Computed values

La₂Ni₃Ge (space group P6̄m2); MACE-MPA-0 (machine-learned potential); minimum optical phonon frequency ω_min at the Γ point (imaginary modes negative) 71.01 cm-1
ScZrTi₂As₂ (space group I4mm); PBEsol; bulk modulus K 131 GPa
Pb3Se4 (space group C2/m), on the lattice of Sn3Se4; HSE12s+SOC; D(E) averaged from about 0.2 eV below to about 0.2 eV above E_F 0.373 states/eV per atom
MgHfN₂ (space group R3̄m), 2.5 GPa; HSE06; theoretical minimum direct band gap 3.502 eV
WAlO₄ (space group Cmmm); PBEsol (remark: without LO-TO splitting); maximum zone-center phonon frequency (no LO-TO splitting) 870 cm-1
Cu2Ni2AgAuIn4 (space group Cm); PBEsol; mean interatomic distance between silver and its 11 nearest neighbouring atoms 2.822 Å; mean interatomic distance between gold and its 11 nearest neighbouring atoms 2.823 Å
PdS2Cl6 (space group P-1), at 4 GPa; r²SCAN+D3(BJ); volume per atom 21 Å³/atom
Hg₇S₃Te₄ (space group Imm2); MACE-MPA-0 (machine-learned potential); E_form -0.1 eV/atom
Be₂CdZn₃Te₆ (space group P3m1), [11̄00]–[112̄0] shear strain: +1.5%; DD-PBE0+SOC; theoretical minimum direct band gap 1.818 eV
CrNiO₃ (space group R3̄); PBEsol; E_form -1.5 eV/atom
Ca₂SF₂ (space group I4/mmm); PBE0; theoretical band gap 5.1 eV
HfZrTiS₂Se₄ (space group Cm); rVV10 (remark: doubtful: the gap is so narrow that the bands may be crossed or inverted); theoretical band gap 0.1 eV